First-principles data

## Ca2Ag3 (space group P-3m1)
HSE06 results
calculated bandgap: 0.0 eV

## quaternary Heusler MnCoNiSn (space group F-43m), -1% equibiaxial strain in (001)
HISS results
calculated bandgap: 0.0 eV

## CdZn4O5 (space group R3m), +1% biaxial strain in the (0001) plane
LDA results
calculated bandgap: 0.2 eV

## GaAl3P3Sb (space group Cm), at a pressure of 4 GPa
HSE06 results
calculated bandgap: 1.1 eV

## ZrSnSe2Te2 (space group C2/m)
HSE06+D3(BJ) results
calculated bandgap: 0.0 eV

## InGa4P2As3 (space group R3m), at a pressure of 4 GPa
HSE06 results
calculated bandgap: 1.7 eV

## YTiAl (space group P4/nmm)
optB88-vdW results
calculated bandgap: 0.0 eV

## MgTlAlSeTe3 (space group P1)
r2SCAN+D3(BJ)-ATM results
calculated bandgap: 0.8 eV

## AuGaS2 (space group R-3m)
HSE06 results
calculated bandgap: 1.5 eV

## silicon carbide (SiC) (space group Imm2), +2.25% (010) biaxial strain, out-of-plane dimension fixed
HLE17 results
calculated bandgap: 1.4 eV
measured: unstrained SiC (hexagonal, P63mc): band gap = 3.0 eV (293 K)

## Zr3S5Se (space group Cm)
TASK results
calculated bandgap: 1.5 eV

## hafnium orthosilicate (HfSiO4) (space group I41/amd), at a pressure of 5 GPa
PBE0 results
calculated bandgap: 8.3 eV
measured: HfSiO4 (amorphous) at ambient pressure: band gap = 6.0 eV

## NiAu4Ag (space group P4/mmm)
r2SCAN+rVV10 results
calculated bandgap: 0.0 eV

## Cu3VSe3Te (space group R3m), at the lattice parameters of Cu3VS3Te
HSE06 results
calculated bandgap: 1.5 eV

## Al2PSb (space group Cm), at the lattice parameters of Ga2PSb
LDA results
calculated bandgap: 0.7 eV

## InAl3As4 (space group Pmm2)
HSE06 results
calculated bandgap: 2.0 eV

## Y2Mn2Ga (space group Cmmm)
TM results
calculated bandgap: 0.0 eV

## silver lanthanum molybdate (LaAgMo2O8) (space group I-4), +3% (001) biaxial strain, out-of-plane dimension fixed
HSE06 results
calculated bandgap: 4.2 eV

## Ti2SSe3 (space group Pm), -1.5% [100] uniaxial strain
HSE06+D3(BJ) results
calculated bandgap: 0.0 eV

## Ga3Al3P4Bi2 (space group Pmm2)
r2SCAN results
calculated bandgap: 0.5 eV

## MoAlGe (space group P3212)
PBEsol+DMFT results
calculated bandgap: 0.0 eV

## CuAl2AsS2 (space group I-4m2)
HSE06 results
calculated bandgap: 2.0 eV

## Rb2CdF2Cl2 (space group I4/mmm), at a pressure of 4.5 GPa
vdW-DF3-opt2 results
calculated bandgap: 3.9 eV

## Mg5S2Se3 (space group Imm2)
TPSSh results
calculated bandgap: 3.6 eV

## LaGa6Si (space group P4/mmm)
HISS results
calculated bandgap: 0.0 eV

## LaIn4AgS8 (space group R3m)
HSE06 results
calculated bandgap: 0.9 eV

## Si7Ge9 (space group P3m1)
HSE06 results
calculated bandgap: 0.8 eV

## kesterite-type CZTSe
HISS results
calculated bandgap: 1.4 eV
measured: band gap = 0.96 eV (kesterite, direct, at zone centre, optical absorption)

## Ca2SCl2 (space group P-3m1)
HSE06+D3(BJ) results
calculated bandgap: 4.8 eV

## TaMoVCrC2 (space group P4mm), -2% [110] uniaxial strain
r2SCAN results
calculated bandgap: 0.0 eV

## TlPbTeCl (space group R3m)
PBEsol results
calculated bandgap: 0.7 eV

## SnCd3Te4 (space group I-42m)
r2SCAN results
calculated bandgap: 0.9 eV